Computed values

Calculations on the (0001) surface of PtAu2 in P-3m1 (slab: large) with r2SCAN meta-GGA yield an E$_{ad}$ of H using r²SCAN of 0.10 eV, a DFT-r2SCAN OOH adsorption energy of 4.58 eV and an E$_{ads}$(H) − E$_{ads}$(OOH) (r²SCAN) of -4.48 eV.
Calculations on cubic antiperovskite Ba$_{3}$BiN with r2SCAN meta-GGA yield a mean atomic volume of 34 Å³ per atom.
Calculations on Ca$_{3}$Sn$_{2}$Te$_{4}$ in R$\bar{3}$m with r2SCAN meta-GGA yield a heat of formation of -1.3 eV per atom.
Calculations on Ni$_{2}$Ir$_{3}$B$_{3}$ in Imm2 with r2SCAN meta-GGA yield a heat of formation of -0.2 eV per atom.
Calculations on ThOs$_{2}$P$_{2}$ in C2/c with r2SCAN meta-GGA yield a ρ of 12.04 g/cc, an energy above the lowest-energy combination of other phases of 181 meV atom⁻¹, an energy of cohesion of 6.53 eV per atom and a total DOS at the Fermi energy of 0.36 per eV per atom.
Calculations on LaSb$_{3}$Se$_{6}$ in P2$_{1}$/m with r²SCAN+rVV10 yield a mean atomic volume of 29 Å³ per atom.
With r2SCAN meta-GGA, we obtain for Y$_{4}$RhSn$_{4}$ in C2/m a K$_{0}$ of 79 GPa.
With r2SCAN meta-GGA, we obtain for Ag3Hg(AsO4)Te in P213 a ρ of 7.69 g/cc and an energy of cohesion of 3.21 eV per atom.